r2SCAN+rVV10 run on clean Rh(111), surface Rh atom (bonded to 9 Rh, and to O of the adsorbate; 0.1 Å above the adsorbate-free surface's top heavy atom) beside intact adsorbed AlMe2(OiPr), coverage 1.01 per nm² (remark: partly dissociated, with a bond stretched by over 18%; at best metastable, as a reacted form is lower) finished: shortest Rh-Rh bond distance = 2.65 Å, largest bonded Rh–Rh distance = 2.78 Å, Rh–O(ads) bond length = 2.12 Å